Computed values

| formula | symmetry | system | method | remark | result |
|---|---|---|---|---|---|
| gas-phase reaction Mo(EtCp)(CO)2(NO) + NH3 → Mo(NH2)(CO)2(NO) + EtCpH | - | - | ωB97M(2)//PBE0-D3(BJ) | not checked against measurements; the saddle lies below the separated products; the barrier from the reactants' complex may be much higher | apparent enthalpy barrier of the single step at 298 K, relative to infinitely separated reactants 178.8 kJ/mol |
| beta-trisilicon tetranitride | P6₃/m, hexagonal | C–Hf defect pair (C(Si)–Hf(Si)), q = 0, point group C1, approximately Cs | HSE06 at r²SCAN's lattice | - | shortest C–N bond length at the defect 1.347 Å |
| a-InGaZnO₄ (low density, 5.53 g/cc) | - | Zn atom (bonded to 4 O at 1.95 to 2.01 Å), no defects, quench #6 | LAK on r²SCAN geometries | such values missed their lab check; a learned potential made the glass | QCC C_Q for Zn-67 14.7 MHz |
| bare Cu(111) | - | reaction MoO2Cl2 → MoO2Cl* + Cl* at a full inhibitor layer of pyridine (bound by pyridine → C5H4N* + ½ H2; 4.7 per nm²), 1.48 nm² cell | r²SCAN+rVV10 | the inhibitors move aside, over an unknown barrier | QTAIM charge of the reacting Cu atom at the transition state 0.13 e; QTAIM charge of the reacting Mo atom at the transition state 2.23 e; QTAIM charge of the reacting Cl atom at the transition state -0.59 e |
| monoclinic HfO2 | P21/c | C on O's site, on the O site with 3 Hf neighbours at a mean 2.08 Å, net spin 1 μB at charge +5 and 0 μB at charge +4 | DD-r²SCAN | it has rearranged away from the named sites; one charge is never the lowest (negative U); other motions may carry the capture; one vibration describes it poorly; from an extrapolated curve; such barriers missed their lab check, and real ones can be far lower | Marcus electron-capture barrier, q = +5 0.30 eV |
| tetragonal P4mm BaTiO₃(001) slab between two Co-terminated CoAl(001) contacts held at the same potential | - | 16 cation planes thick, ending in TiO2 below and BaO above, CsCl-type CoAl strained to fit the film, abrupt single-domain model, polarized toward the top interface, planes counted from the interface that the polarization points away from | r²SCAN+rVV10 | not checked against measurements | mean cation Bader charge q_Bader in cation plane 1 2.14 e; mean cation Bader charge q_Bader in cation plane 2 1.57 e; mean cation Bader charge q_Bader in cation plane 3 2.30 e; mean cation Bader charge q_Bader in cation plane 4 1.56 e; mean cation Bader charge q_Bader in cation plane 5 2.30 e; mean cation Bader charge q_Bader in cation plane 6 1.56 e |
| gas-phase dissociation CuCp(OH2)⁻ (in loosely held pieces) → Cu(OH2)⁻ (as loosely held pieces) + Cp | - | - | ωB97M-V//ωB97X-D3(BJ) | not checked against measurements | E_diss at 0 K 1.95 eV |
| the transition state of the gas-phase protolysis TaBr5 + HCOOH → Ta(HCOO)Br4 + HBr | - | singlet path | ωB97X-D3(BJ) | - | magnitude of ν_imag 58 1/cm; net charge of the first reactant fragment from Hirshfeld population analysis 0.07 e |